[hybrid DFT (HSE06)] rocksalt MgO, gallium–gallium defect pair (Ga_Mg–Ga_Mg), charge +1, spin 1/2, about C2v symmetry, nucleus: O with 1 Ga at 2.07 Å and 5 Mg at 2.09 to 2.13 Å, 2.07 Å from the atom with the most spin, mean of 2 alike (remark: this charge is never the stable one): PAW-sphere p spin population of the atom = 0.044 electrons